the fragmentation of gas-phase Ir(PF₃)₂⁺ to PF₃⁺ and neutral Ir(PF₃) was studied in ωB97M-V//ωB97X-D3(BJ) (remark: not checked against measurements), where its dissociation energy at 0 K equals 5.24 eV.
Within ωB97M-V//ωB97X-D3(BJ), the gas-phase dissociation BMe2(AsH3)⁻ (rearranged) → BMe2⁻ + AsH3 (remark: not checked against measurements) is found to have a dissociation energy at 0 K of 3.90 eV.
the gas-phase dissociation Si(O)HMe⁻ → Si(O)Me + H⁻ was studied in ωB97M-V//ωB97X-D3(BJ) (remark: not checked against measurements), where its dissociation energy at 0 K equals 3.26 eV.
Within ωB97M-V//ωB97X-D3(BJ), the gas-phase dissociation SiCl3(NSi2H6)⁺ → SiCl3 + NSi2H6⁺ (rearranged) (remark: not checked against measurements) is found to have a dissociation energy at 0 K of 1.19 eV.
Within ωB97M-V//ωB97X-D3(BJ), the gas-phase dissociation InH2(OMe)⁻ → InH(OMe) + H⁻ (remark: not checked against measurements) is found to have a dissociation energy at 0 K of 2.90 eV.
Within ωB97M-V//ωB97X-D3(BJ), the gas-phase dissociation Hf(OMe)3(SMe)⁻ → Hf(OMe)2(SMe) + OCH3⁻ (remark: not checked against measurements; the ion is at best metastable; a dipole-bound anion wouldn't show in this basis) is found to have a dissociation energy at 0 K of 3.36 eV.
Within ωB97M-V//ωB97X-D3(BJ), the gas-phase dissociation TeMe(SMe)⁻ → TeMe⁻ + SMe (remark: not checked against measurements) is found to have a dissociation energy at 0 K of 1.06 eV.
Within ωB97M-V//ωB97X-D3(BJ), the gas-phase dissociation AlMe2(NSi2H6)⁺ → AlMe2⁺ + NSi2H6 (remark: not checked against measurements) is found to have a dissociation energy at 0 K of 2.21 eV.